| Crystal | Space group | Theory | Remark | net magnetization [μ_B/atom] |
|---|---|---|---|---|
| ordered In0.25Ga0.75Te | I422 | r²SCAN+rVV10 | - | 0.00 |
| Gd7Cu16TiO32 | P1 | r²SCAN+U | the magnetic order is undecided | 1.04 |
| LaBiW2O9 | P2_1/c | DFT-r2SCAN | - | 0.00 |
| Sc2Ga5Te2 | I4/mmm | DFT-r2SCAN | - | 0.00 |
| Ge7Nb3N12 | P6_3/mcm | DFT-r2SCAN | - | 0.00 |
| Ta35AgTe5Se5 | P2 | r²SCAN+rVV10 | - | 0.00 |
| CsLaF4 | Pnma | DFT-r2SCAN | - | 0.00 |
| CaFeTeO6 | P312 | r²SCAN+U | the magnetic order is undecided | 0.44 |
| Sc3Co2C3 | I4/mmm | DFT-r2SCAN | - | 0.00 |
| Zr | P6_3/mmc | DFT-PBEsol | - | 0.00 |
| KFeGe3O8 | P-1 | r²SCAN+U | - | 0.00 |
| LiHg2GaS4 | Pmn2_1 | DFT-r2SCAN | - | 0.00 |
| Pd6AsS | Pmc2_1 | HSEsol | - | 0.00 |
| BaTa2O6 | P6_3/mcm | r²SCANh | - | 0.00 |
| Na20Ag4PbGe7Se28 | P1 | HSEsol | - | 0.00 |
| SrGe(BO3)2 | R-3 | r²SCAN+rVV10 | - | 0.00 |
| Ta3C2 | R-3 | DFT-r2SCAN | - | 0.00 |
| ordered HfPtCuIn0.5Al0.5 | P-4m2 | DFT-r2SCAN | - | 0.00 |
| Zr5Ga3 | P6_3/mcm | DFT-r2SCAN | - | 0.15 |
| Ag6BiO8(CO3) | R3m | r²SCAN+rVV10 | the magnetic order is undecided | 0.07 |
| wurtzite Ge0.5Si0.5 | - | DFT-r2SCAN | - | 0.00 |
| NiPt17S36 | P2/m | r²SCAN+rVV10 | - | 0.00 |
| Ti2CuAg | P4/nmm | DFT-r2SCAN | - | 0.00 |
| Mn2NiSi | F-43m | DFT-r2SCAN | - | 0.18 |
| CsBaPd6Si2 | P6/mmm | DFT-r2SCAN | - | 0.00 |
| NiMnAl2O6 | P-1 | r²SCAN+U | the magnetic order is undecided | 0.00 |
| ordered Sr2.5Ca0.5Ir2O9 | Pc | DFT-r2SCAN | - | 0.00 |
| SrLa2Bi3 | P-3m1 | r²SCAN+rVV10 | - | 0.00 |
| CuAu2O4 | I4_1/a | r²SCAN+U+rVV10 | - | 0.14 |
| Sr4SiTeSe | Cc | r²SCAN+rVV10 | - | 0.00 |
| TlMg11Se4S8 | P1 | r²SCANh | - | 0.00 |
| Th2NiPtSn2 | P-4m2 | r²SCAN+rVV10 | - | 0.00 |